Computed values

r²SCAN gives a (0 0 1) slab of YScPd (space group Pnma, #62) (top layer Y, then Pd) a surface energy of 1.23 J/m2.